First-principles data

[r2SCAN] CsCaP3O9 (Pnma), at 300 K: frequency below which heat is carried (50%) = 39 cm-1
[r2SCAN] Ho₃Ga₅O₁₂ garnet, 300 K: frequency below which heat is carried (50%) = 46 cm-1, frequency below which heat is carried (90%) = 86 cm-1
[r2SCAN+rVV10] Pd(SO4)2 (C2/m), at 600 K: frequency below which heat is carried (50%) = 81 cm-1
[r2SCAN+U] cubic Sr₂CoTaO₆ (No. 225), 600 K: frequency below which heat is carried (50%) = 133 cm-1, frequency below which heat is carried (90%) = 387 cm-1
[r2SCAN] monoclinic RbBe₂F₅ (No. 5), 300 K: frequency below which heat is carried (50%) = 75 cm-1
[r2SCAN] La3In5O12 (Ia-3d), at 300 K: frequency below which heat is carried (50%) = 38 cm-1, frequency below which heat is carried (90%) = 92 cm-1
[r2SCAN] hexagonal Ca₃Co(CN)₃ (No. 176), 300 K: frequency below which heat is carried (50%) = 64 cm-1
[r2SCAN] BiAl(BO3)2 (C2), at 300 K: frequency below which heat is carried (90%) = 237 cm-1
[r2SCAN] monoclinic MgH₂Se₂O₈ (No. 14), 300 K: frequency below which heat is carried (50%) = 52 cm-1
[r2SCAN] hexagonal CsCa(CO₃)F (No. 189), 300 K: frequency below which heat is carried (50%) = 54 cm-1
[r2SCAN] TiTa(PO4)3 (R3c), at 300 K: frequency below which heat is carried (90%) = 303 cm-1
[r2SCAN] Ba2CaB6O12 (R-3c), at 300 K: frequency below which heat is carried (90%) = 108 cm-1
[r2SCAN] monoclinic Gd₂W₄O₁₅ (No. 14), 300 K: frequency below which heat is carried (90%) = 122 cm-1
[r2SCAN+rVV10] TeSe2 (P21), at 300 K: frequency below which heat is carried (50%) = 33 cm-1, frequency below which heat is carried (90%) = 80 cm-1
[r2SCAN] Ga2TiO5 (C2/c), at 300 K: frequency below which heat is carried (50%) = 88 cm-1, frequency below which heat is carried (90%) = 321 cm-1
[r2SCAN] triclinic ZnS₂O₇ (No. 2), 300 K: frequency below which heat is carried (90%) = 152 cm-1
[r2SCAN+U] Mo2Si4O7(PO4)4 (P-1), at 300 K: frequency below which heat is carried (90%) = 352 cm-1
[r2SCAN] La2(CN2)3 (C2/m), at 300 K: frequency below which heat is carried (50%) = 61 cm-1, frequency below which heat is carried (90%) = 144 cm-1
[r2SCAN+U] bartelkeite (PbFeGe₃O₇(OH)₂·H₂O), 300 K: frequency below which heat is carried (90%) = 233 cm-1
[r2SCAN] cubic Ge₃Sb₄O₁₂ (No. 220), 300 K: frequency below which heat is carried (50%) = 34 cm-1, frequency below which heat is carried (90%) = 101 cm-1
[r2SCAN+U] tavorite Fe(SO₄)F (No. 15), 300 K: frequency below which heat is carried (90%) = 229 cm-1
[r2SCAN] rhombohedral Ba₃SrZn₂W₂O₁₂ (No. 160), 300 K: frequency below which heat is carried (50%) = 102 cm-1, frequency below which heat is carried (90%) = 403 cm-1
[r2SCAN] Ba3Ta6Si4O26 (P-62m), at 600 K: frequency below which heat is carried (50%) = 63 cm-1, frequency below which heat is carried (90%) = 542 cm-1
[r2SCAN] monoclinic LuNbO₄ (No. 12), 600 K: frequency below which heat is carried (50%) = 81 cm-1, frequency below which heat is carried (90%) = 556 cm-1
[r2SCAN+U] orthorhombic CaCoSi₄O₁₀ (No. 68), 300 K: frequency below which heat is carried (50%) = 121 cm-1, frequency below which heat is carried (90%) = 503 cm-1
[r2SCAN] cubic Ba₂BiScO₆ (No. 225), 300 K: frequency below which heat is carried (50%) = 92 cm-1, frequency below which heat is carried (90%) = 279 cm-1
[r2SCAN+U] cubic Ca₃Ge₃Mo₂O₁₂ (No. 230), 600 K: frequency below which heat is carried (50%) = 58 cm-1, frequency below which heat is carried (90%) = 168 cm-1
[r2SCAN] triclinic Ti₂O(PO₄)₂ (No. 2), 300 K: frequency below which heat is carried (50%) = 57 cm-1, frequency below which heat is carried (90%) = 243 cm-1
[r2SCAN] monoclinic BiP₃O₉ (No. 14), 600 K: frequency below which heat is carried (90%) = 744 cm-1
[r2SCAN] tetragonal MgCN₂ (No. 122), 300 K: frequency below which heat is carried (90%) = 248 cm-1
[r2SCAN] Yb3Ga5O12 (Ia-3d), at 600 K: frequency below which heat is carried (50%) = 45 cm-1, frequency below which heat is carried (90%) = 92 cm-1
[r2SCAN] Y2Mo4O15 (P21/c), at 300 K: frequency below which heat is carried (90%) = 162 cm-1